Computed values

compound	case	functional	number of aluminum vacancies remaining	number of oxygen vacancies remaining	residual misplaced atom count (interstitial, shifted or anti-site)	number of atoms that replaced another atom of the same element	final PKA displacement [Å]
Al2O3	recoiling O atom, corundum structure, bonded to 4 Al, 190-atom cell at 0 K, kicked along [1 -0.64 -0.36 -0.5], 54° from pointing at a bonded neighbour, on a line that passes 0.7 Å from the O atom 2.6 Å ahead, one trajectory after a recoil of 32.6 eV	r2SCAN molecular dynamics	0.00	1	2	1	2.6